Task: estimate the GGA-PBEsol result for an In_Au center in monoclinic intermetallic YbAu4 (C2/m, no. 12) (site fraction 1/24) (remark: doubtful: two programs disagree under PBEsol).
Answer: density of electronic states g(E) within roughly 0.4 eV on either side of the Fermi level 3.163 states/eV per atom

Q: What does r²SCAN+SOC give for a neutral v_Sb center (site 1 of 2) in rhombohedral In7PAs4Sb2 (R3m, no. 160) (42 atoms per supercell, pure elements as reference) (remark: doubtful: it includes the strain energy of another functional's geometry)?
A: The ΔEf is 1.87 eV.

Task: estimate the HSE result for the (001) orthorhombic copper germanide surface (4.5 Å thick).
Answer: computed bandgap energy 0.00 eV

Q: What does GGA-PBEsol give for tetragonal intermetallic BaSrPt2Al12 (I4/mmm, no. 139)?
A: The density of electronic states g(E) within roughly 0.4 eV on either side of the Fermi level is 0.280 states/eV per atom and the mixing energy relative to BaPtAl6 and SrPtAl6 in the P4/mmm structure is 0.619 meV per atom.

Q: What does GGA-PBEsol give for a Cu_Ru center (site 3 of 3) in rhombohedral intermetallic Ru3Rh3Co (R3m, no. 160) (8.33% Cu doping)?
A: The density of electronic states g(E) within roughly 0.4 eV on either side of the Fermi level is 1.226 states/eV per atom, the DOS spin polarization near EF is -5.41 %, the total spin magnetic moment of the cell is 7.903 Bohr magnetons and the maximum site-projected spin moment is 1.798 Bohr magnetons.

Task: estimate the GGA-PBEsol result for Pt2AuZn (P4/mmm).
Answer: density of electronic states g(E) within roughly 0.4 eV on either side of the Fermi level 0.431 states/eV per atom

Q: What does LDA give for tetragonal SrLaRu2Ge2 (strontium lanthanum ruthenium germanide) (P4mm, no. 99)?
A: The density of electronic states g(E) within roughly 0.4 eV on either side of the Fermi level is 0.658 states/eV per atom.

Q: What does r²SCAN give for the (010) orthorhombic CsH2I surface (Pmmn, no. 59) (11.1 Å thick)?
A: The surface energy γ is 0.12 J m⁻².

Q: What does HSE give for the (010) monoclinic intermetallic Ca2Cu2Ga surface (C2/c, no. 15) (8.3 Å thick) (remark: doubtful: it includes the strain energy of another functional's geometry)?
A: The surface energy γ is 0.86 J m⁻².

Task: estimate the r²SCAN0 result for trigonal Hf3Zr2S6Se4 (P3m1, no. 156).
Answer: computed largest gap near EF 1.818 eV and computed electronic gap between occupied and empty levels 1.818 eV

Task: estimate the HSE result for triclinic AgGaBr2I2 (P1, no. 1).
Answer: unit cell dimension a 6.573 Å, b lattice parameter 6.617 Å and cell parameter along the c axis 7.123 Å

Q: What does HSEsol give for a Pb_Si center (3-fold site) in monoclinic Sc3Cu4Si4 (scandium copper silicide) (C2/m, no. 12) (site fraction 1/12)?
A: The density of electronic states g(E) within roughly 0.4 eV on either side of the Fermi level is 0.178 states/eV per atom.

Q: What does GGA-PBEsol give for the (110) surface of Al2SiTe (I-42d) (14.7 Å film)?
A: The surface energy γ is 0.71 J m⁻².

Task: estimate the AM05 result for a S_N center (5-fold site) in monoclinic BaCaCoN2 (barium calcium cobalt nitride) (C2/m, no. 12) (25% S doping).
Answer: density of electronic states g(E) within roughly 0.4 eV on either side of the Fermi level 0.553 states/eV per atom, DOS spin polarization near EF -24.41 %, total spin magnetic moment of the cell 1.47 Bohr magnetons and maximum site-projected spin moment 0.637 Bohr magnetons

Q: What does vdW-DF2 give for C14 ZrV2?
A: The computed bandgap energy is 0.00 eV.
In experiments on ZrV2 (Fd-3m), the band gap is 0 eV (a metal, no gap).

Q: What does r²SCAN give for the (110) chalcopyrite CdSnSb2 surface (9.2 Å thick)?
A: The surface energy γ is 0.46 J m⁻².